Crystal & Space group & System & Theory & Remark & Result \\
\hline
HfO2 & Pca21 & C on O's site next to Sc on Hf's site, charge 0, spin 1/2, on the O site with 3 Hf at a mean 2.10 Å, about C1 symmetry, nucleus: Hf with 6 O at 2.08 to 2.31 Å and 1 C at 2.35 Å, 2.35 Å from the atom with the most spin & r²SCAN on HSE06 geometries & this charge is never the stable one; the electron may be partly the host's own & net spin on the atom (in its Voronoi cell) 0.060 electrons \\
bare (111)-oriented rhodium surface & - & ordered monolayer of the phosphonic acid C10H6F17O3P (R-PO(OH)2 → RPO3* + H2, R = 1H,1H,2H,2H-perfluorodecyl), coverage 2.3 molecules nm⁻², 1 per surface cell & optB88-vdW on rev-vdW-DF2 geometries & not checked against measurements & reaction energy per molecule (from the uncoated surface and the gas, negative if favourable) -1.89 eV \\
Cp(ads) on Cu(111) & - & - & rev-vdW-DF2 & this method missed its lab check & formation energy (against CH4(g) and H2(g)) 5.21 eV \\
the reaction MoF5* → MoF4* + F* on Si-terminated Mo3Si(110) precovered with 8.9 Si per nm² & - & 1.35 nm² cell & RPBE//rev-vdW-DF2 & - & activation barrier from the adsorbed reactant 0.13 eV; energy of the transition state relative to the gas-phase reactant -0.63 eV; energy of the transition state less that on the clean surface, both relative to the gas 0.73 eV \\
monoclinic ZrO$_2$ & - & Mn incorporated on the Zr sublattice, total magnetization (μB): 3 for q = 0, 4 for q = -1 & DD-r²SCAN & the host also self-traps holes; such barriers missed their lab check, and real ones can be far lower & Marcus capture barrier (hole capture at charge -1) 0.13 eV \\
interstitial hydrogen in amorphous indium hafnium zinc oxide (In:Hf:Zn = 3:1:2) & - & mean over samples & HSE06 & a learned potential made the glass; the activation energy is too high, to judge by measurements on In-Ga-Zn oxides & long-range migration barrier from the deepest site (charge +1) 1.31 eV \\
reactant complex of the gas-phase abstraction Si(CH3)3(N(CH3)2) + Cl → Si(CH3)3(N(CH2)(CH3)) + HCl & - & spin-1/2 state & ωB97M-V//ωB97X-D3(BJ) & not checked against measurements & enthalpy at 298 K relative to the separated reactants -96.3 kJ/mol \\
the gas-phase reaction Cr(CO)5(NCMe) → Cr(CO)5 + MeCN & - & NCMe: acetonitrile & a collision-limit estimate on ωB97M(2)//PBE0-D3(BJ) & not checked against measurements & log10 of an upper bound on the high-pressure rate constant in s⁻¹ (200 °C) 2.2; log10 of an upper bound on the high-pressure rate constant in s⁻¹ (300 °C) 5.0; log10 of an upper bound on the high-pressure rate constant in s⁻¹ (400 °C) 6.9 \\
reaction Mo((CH3)3CN)2(N(CH3)2)2(g) + CH3CH(CH3)OH(g) → Mo(s) + 2 CH3C(CH3)NH(g) + CH3C(CH3)O(g) + 2 CH3NCH2(g) + 2 CH4(g) & - & - & optB88-vdW//rev-vdW-DF2 & this method missed its lab check, putting depositions too far uphill & electronic reaction energy 2.83 eV; reaction free energy with each gas at 1 bar (200 °C) -1.46 eV; reaction free energy with each gas at 1 bar (300 °C) -2.26 eV; reaction free energy with each gas at 1 bar (400 °C) -3.05 eV \\
hexagonal La2O3 & P-3m1 & Sn on La's site, charge -2, spin 1/2, about C1 symmetry, nucleus: O with 1 Sn at 2.31 Å and 3 La at 2.31 to 2.45 Å, 2.31 Å from the atom with the most spin, mean of 2 alike & DD-PBE0 on HSE06 geometries & this charge is never the stable one & isotropic ¹⁷O hyperfine coupling a -20.2 MHz; axial ¹⁷O hyperfine coupling b (A∥ = a + 2b) -9.67 MHz; quadrupole coupling eQVzz/h of ¹⁷O -1.76 MHz; net spin on the atom (in its Voronoi cell) 0.081 electrons \\
reaction between H$_3$PO$_4$ and Cd(OH)(SH)(H$_2$O)$_2$ in aqueous solution giving P(O)(OH)$_2$(OCd(OH)(H$_2$O)$_2$) and H$_2$S & - & undissociated species, c = 1 mol/L, pure H2O as implicit solvent only & DLPNO-CCSD(T)/CBS//B3LYP-D4 plus ωB97M-V/SMD solvation & checked against only a few measurements & Gibbs energy of reaction at 25 °C -6.9 kJ/mol \\
Rh interstitial in a-Ta$_2$N & - & inserted into the largest voids, then relaxed, average over sites & PBEsol on r²SCAN geometries & not checked against measurements; a learned potential made the glass; an estimate, as the glass settled further at some sites & solution energy (against bulk Rh) -0.62 eV \\
interstitial O at the metastable form of the coincidence interface of Si-terminated NiSi2(111) with N-terminated TiN(111) & - & 1 solute per 0.88 nm², 7:12 surface unit cell match, twist angle 10.9°, TiN strain -2.8% and -2.8% & RPBE & the same calculation in r2SCAN missed its lab check; an idealized interface, with no sites tried inside the TiN; the clean interface may be only metastable; the fracture surfaces are metastable; a lower, rearranged form on a fracture surface isn't counted; the conductor would break within itself first & Rice-Wang change in the work of separation per solute atom (negative if embrittling) (solute on the NiSi2 fracture surface) -1.39 eV \\
the reaction SiH3SiH* → SiH3* + SiH* on Si-terminated HfSi(210) (axes b < c < a) & - & - & harmonic transition-state theory on rev-vdW-DF2 & this method missed its lab check on barriers & log10 of the backward rate constant in s⁻¹ (300 °C, per site at unit coverages) 8.4 \\
Ta & #229 & randomly distributed substitutional Cu on Ta sites, defect-to-lattice-site ratio 12.0:100 & r²SCAN on PBEsol geometries & - & rough share of the projected density of states at the Fermi level (on Ta) 95 %; rough share of the projected density of states at the Fermi level (on Cu) 5 % \\
bare (11$\bar{2}$0)-oriented 4H-SiC & - & etch step CH3F(g) → CH3 (on 1 Si) + F (on 1 Si) (CH3F breaking its C-F bond), lateral cell area of 1.07 nm² & HSE06-D3(BJ)//r²SCAN+rVV10 & not checked against measurements & energy of the same dissociation (from the separated reactants to its lowest product found, which may be bonded otherwise than in the equation) -4.33 eV \\
zinc-blende BN & - & vanadium incorporated on the B sublattice, chemical potentials referenced to the elemental phases & r²SCAN with HSE06 band edges & not converged with the cell's size; not checked against measurements & formation energy with Fermi level in mid gap 5.76 eV; most stable charge with Fermi level in mid gap 0.00 e \\
Cl/In$_{0.5}$Ga$_{0.5}$As(110) with 16.5 Cl atoms nm⁻² adsorbed on the originally clean surface & - & reaction Cl(g) → Cl(surface), lateral cell area of 1.46 nm² & RPBE//r²SCAN+rVV10 & r2SCAN+rVV10 missed its lab check on metals; a rebuilt layer, which a real surface needn't reach; the alloy is an ordered stand-in & mean reaction energy (from zero up to this coverage) -2.42 eV \\
gas-phase Rh(hfac)(CO)$_2$ + CH$_3$OH ⟶ Rh(CH$_3$O)(CO)$_2$ + Hhfac & - & Hhfac: hexafluoroacetylacetone (enol), hfac: hexafluoroacetylacetonate & ωB97X-D3(BJ) & - & Rh-O distance (reacting bond in the first reactant) 2.05 Å; Rh-O Mayer bond order (reacting bond in the first reactant) 0.74; Hirshfeld charge on the Rh in the first reactant 0.25 e; H-O distance (reacting bond in the second reactant) 0.96 Å; H-O Mayer bond order (reacting bond in the second reactant) 0.98 \\
bixbyite In$_2$O$_3$ & #206 & Na incorporated on the In sublattice, In site with 6 O ligands, mean bond length 2.19 Å, net spin moment 1 μB when the charge is +1 and 0 μB when it is 0 & DD-r²SCAN & the same atoms are lower as another defect; the host itself traps this carrier about as well & transition level above valence band (+1/0) 0.98 eV; transition level below conduction band (+1/0) 2.54 eV \\
hydrogen interstitial (H_i) in amorphous In-Sn oxide with In:Sn = 1:1 & - & - & HISS & a learned potential made the glass; not checked against measurements; some of its traps are shallow in r2SCAN, and may ionise in a larger cell & standard deviation over sites of the transition level (+1/-1) 0.29 eV; standard deviation over sites of the transition level (+1/-1, after any downhill hop at each charge) 0.30 eV \\
bare α-Al2O3(1-102) & - & ordered monolayer of the carboxylic acid C19H38O2 (R-COOH → RCOO* + H*, R = octadecyl, H* on a surface anion), 2.74 molecules per nm², 2 per cell & rev-vdW-DF2 & - & number of gauche bonds in the tails 0 per cell; mean number of bonds to the surface 2 per molecule; mean bond length from the molecule's O to the surface's Al 1.91 Å \\
reaction Si(OH)$_2$F-OH + F⁻ (Si–O cleavage, aq) & - & 3 additional explicit water molecules, 1 M etchant, associative mechanism & ωB97M-V/C-PCM//B3LYP-D4 & this method missed its lab check & Gibbs energy of the reactant complex relative to the separated reactants (25 °C) -5.0 kJ/mol; Gibbs energy of the intermediate relative to the separated reactants (adduct, 25 °C) -2.2 kJ/mol; Gibbs energy of the product complex relative to the separated reactants (25 °C) 12.2 kJ/mol \\
Si2N2O & Cmc21 & Mn on Si's site, charge -2, spin 5/2, about C1 symmetry, nucleus: N with 2 Si at 1.64 Å and 1 Mn at 2.02 Å, 2.02 Å from the atom with the most spin & HSE06 & - & net p spin on the atom (in its PAW sphere) 0.016 electrons \\
interstitial F in amorphous In-Ga-Zn oxide (In:Ga:Zn = 1:4:1) & - & at a site where it rests at charge -1 as a fluoride ion, with F bonded to Ga at 1.83 Å, Zn at 2.46 Å, Fermi level at the conduction band minimum, against ½F2 & DD-PBE0 & a learned potential made the glass; not checked against measurements; one site in one model & formation energy (charge -1) -4.50 eV \\
monoclinic HfO2(001) between Ti3AlC(001) electrodes & - & O atom (bonded to 3 Hf at 1.98 to 2.13 Å; 3.4 Å from the defect's centre; 4.3 Å into the monoclinic HfO2(001) from the electrode's outer plane) at Nb on Hf's site (2.2 Å into the monoclinic HfO2(001) from the electrode's outer plane) in a stack & PBEsol ΔSCF on r²SCAN geometries & atoms' shifts narrowly missed their lab check; one small model of the interface; the stack's own moments are left out; the oxide's binding energies are probably too high & core-level O 1s binding energy (from the Fermi level, calibrated to one measured line) 531.18 eV \\
the gas-phase protolysis Ga(CH3)3 + PH3 → Ga(CH3)2(PH2) + CH4 & - & - & PBE0-D3(BJ)//ωB97X-D3(BJ) & the same calculation in ωB97M-V missed its lab check on activation energies & activation enthalpy at 298 K (from separated reactants, singlet path) 86.6 kJ/mol \\
amorphous In-Ga oxide (In:Ga = 1:1) & - & O atom (bonded to 1 In and 2 Ga at 1.86 to 2.11 Å), defect-free, quenched sample 6 & HSE06 on r²SCAN geometries & such values missed their lab check; a learned potential made the glass & quadrupole coupling C_Q of ¹⁷O 2.69 MHz \\
surface reaction P(CH$_3$)$_2$* → PCH$_3$* + CH$_3$* on θ-phase CuAl$_2$(101) (Al/Cu termination) & - & - & harmonic transition-state theory on rev-vdW-DF2 & this method missed its lab check on barriers; the surface itself rearranges & log10 of the forward rate constant in s⁻¹ (200 °C) -3.3; log10 of the forward rate constant in s⁻¹ (300 °C) -0.5; log10 of the forward rate constant in s⁻¹ (400 °C) 1.4; log10 of the backward rate constant in s⁻¹ (300 °C, per site at unit coverages) -1.1 \\
ligand redistribution TaH(CH$_3$)$_2$Cl$_2$(g) + BH$_3$(g) → TaH$_2$(CH$_3$)Cl$_2$(g) + BH$_2$CH$_3$(g) & - & - & transition-state theory with Eckart tunneling on PBE0-D3(BJ)//ωB97X-D3(BJ) & not checked against measurements; in ωB97M-V at 300 °C it's limited by collisions, so only an upper bound; overstated, as the saddle lies below the reactants; the pair may be trapped as a complex & log10 of the rate constant in cm³ molecule⁻¹ s⁻¹ (100 °C, high-pressure limit) -9.2; log10 of the rate constant in cm³ molecule⁻¹ s⁻¹ (200 °C, high-pressure limit) -9.2; log10 of the rate constant in cm³ molecule⁻¹ s⁻¹ (300 °C, high-pressure limit) -9.1; log10 of the rate constant in cm³ molecule⁻¹ s⁻¹ (400 °C, high-pressure limit) -9.1 \\
a bilayer of HfSSe (S-Hf-Se from the bottom) on HfSSe (Se-Hf-S from the bottom) in AcB CaB stacking & - & sites lettered from the bottom, anions in capitals & rev-vdW-DF2 with spin-orbit coupling & not checked against measurements & valence band maximum relative to the vacuum above (at Γ) -5.757 eV; share of the valence band maximum on layer 1 from the bottom 35 %; share of the valence band maximum on layer 2 from the bottom 65 %; conduction band minimum relative to the vacuum above (at M) -5.251 eV; share of the conduction band minimum on layer 1 from the bottom 71 %; share of the conduction band minimum on layer 2 from the bottom 29 % \\
bare Pt(111) & - & O atom (in C12H9Co2O6; bonded to C; O-C 1.17 Å; one of 4 alike) of reacted dicobalt hexacarbonyl tert-butylacetylene (split into C12H9Co2O6 (on Pt) and H (on Pt)), coverage 0.94 per nm² & PBEsol ΔSCF on r²SCAN+rVV10 geometries & its lab check passed, but had no case like this; other products may be lower & core-level O 1s binding energy (from the Fermi level, calibrated to one measured line) 531.10 eV \\